Calculated properties

When Cr1 O2 S3 Sb2 (I4/mmm) is calculated with SevenNet-0 (machine-learned potential), the G_H is 32.66 GPa, the modulus of elasticity (Hill average) is 84.67 GPa, the elastic constant C11 is 125.6 GPa, the elastic constant C12 is 54.82 GPa, the elastic constant C13 is 29.50 GPa and the elastic constant C33 is 144.3 GPa.
When TiVGe4 (F222) is calculated with TM, the electronic density of states near the Fermi level (within about 0.2 eV) is 0.414 states/eV per atom.
We ran optB88-vdW on Os1 V2 (P-3m1) and found that its volume is 13.6 Å³/atom.
When As1 Be2 Na2 P1 (P-6m2) is calculated with GGA-PBEsol, the elastic constant C13 is 11.20 GPa, the elastic constant C33 is 58.28 GPa, the elastic constant C44 is 20.53 GPa, the Poisson's ratio ν_H in the Hill approximation is 0.199, the polycrystalline longitudinal sound velocity is 6.136 km/s and the transverse elastic wave velocity in the polycrystal is 3.763 km/s.
We ran r²SCAN on B1 Ga5 N6 (P3m1) (remark: doubtful: two programs disagree under PBEsol) and found that its formation energy per atom is -0.56 eV/atom.
When Mg1 Pb3 Se3 Te1 (R3m) (lattice parameters set to CdPb3Se3Te values) is calculated with HSE, the lowest optical phonon frequency at Γ (imaginary shown as negative) is 34.94 cm-1.
When D019 Mg3Y (P63/mmc) is calculated with HSE, the electronic density of states near the Fermi level (within about 0.2 eV) is 0.712 states/eV per atom.
We ran r²SCAN on Mg2In2O5 (R3m) (+1.5% uniaxial strain along [0001]) and found that its E(ε) − E(0) is 1.555 meV/atom and its tension-positive uniaxial stress is 2.578 GPa.
We ran GGA-PBEsol on As7 B3 Ga4 (R3m) and found that its G_H is 58.17 GPa, its modulus of elasticity (Hill average) is 142.8 GPa, its elastic constant C11 is 160.7 GPa, its elastic constant C12 is 46.77 GPa and its elastic constant C13 is 41.10 GPa.
When RbCaCl3 (Pm-3m) is calculated with optB88-vdW, the lowest optical phonon frequency at Γ (imaginary shown as negative) is 47.98 cm-1.
When SrSi2 (strontium disilicide) (P63/mmc) is calculated with HISS (remark: doubtful: it includes the strain energy of another functional's geometry), the ΔE (vs. I41/amd phase) is -7.15 meV/atom.
When Au1 Cr1 Te4 (P2/m) is calculated with optPBE-vdW (remark: not the ground state), the volume is 28.7 Å³/atom.
When As1 Cu1 Y1 (P63/mmc) is calculated with optB88-vdW, the electronic density of states near the Fermi level (within about 0.2 eV) is 0.629 states/eV per atom.
We ran MS-B86bl on K2MgGeS4 (I-42m) (remark: doubtful) and found that its harmonic mean of the directional hole effective masses is 1.718 mₑ.
We ran MS-B86bl on RuMo3CN (Imm2) (on the lattice of TiMo3CN) and found that its electronic density of states near the Fermi level (within about 0.2 eV) is 0.540 states/eV per atom.
When As2 Sb1 Zn1 (Cm) is calculated with HSE, the electronic density of states near the Fermi level (within about 0.2 eV) is 0.273 states/eV per atom.
We ran SevenNet-l3i5 (machine-learned potential) on Ba1 Eu4 Y1 (P4/mmm) and found that its K_0 is 15 GPa.
We ran r²SCAN on I6 Mg1 Rh1 Tl1 (P312) (remark: without LO-TO splitting) and found that its highest optical phonon frequency at Γ is 213 cm-1.
When As1 Rh1 S1 (P213) is calculated with LDA, the calculated bandgap is 1.18 eV. When As1 Rh1 S1 (phase not stated) is measured, the band gap is 1.2 eV.
When wurtzite zinc monosulfide ((10-10) biaxial strain, ε = +1%) is calculated with MS2, the calculated lowest direct band-gap energy E_dir is 2.453 eV. As measured, unstrained ZnS (2H, P63mc) has a band gap of 3.91 eV (2 K, gap at Gamma).
We ran DD-RSH-CAM on Mg1 Se2 Zn1 (P-4m2) and found that its calculated bandgap is 3.43 eV.
When Al2 As2 Ca1 (R-3m) is calculated with GGA-PBEsol, the volume is 23.0 Å³/atom.
We ran GGA-PBEsol on Ge1 In2 Se4 Sn1 (P2/m) and found that its K_0 is 60 GPa.
When Zn2GeTe4 (I-42m) (+1.5% uniaxial strain along [100], other dimensions held) is calculated with B3PW91, the calculated lowest direct band-gap energy E_dir is 2.121 eV.